Calculated properties

Compound & System & Method & Remark & Reaction barrier with respect to the adsorbed initial state [eV] & Transition-state energy relative to the separated reactants [eV] & Activation barrier for the reverse reaction, starting from the adsorbed products [eV] \\
\hline
(0001)-oriented beta-Si$_{3}$N$_{4}$ with surface concentrations of 6.0 NH$_{2}$/nm2 and 6.0 NH/nm2 & reaction N-SiMe(NMe2)2* + NH3 → N-SiMe(NH2)(NMe2)* + HNMe2 (co-reactant's ligand exchange; following N-H* + SiMe(NMe2)3 → N-SiMe(NMe2)2* + HNMe2; the grafted Si is bonded to one NH of the surface), lateral cell size 1.50 nm² & HSE06-D3(BJ)//r2SCAN+rVV10 with a CCSD(T) cluster correction & r2SCAN+rVV10 missed its lab check on barriers & 1.80 & 1.41 & 1.73 \\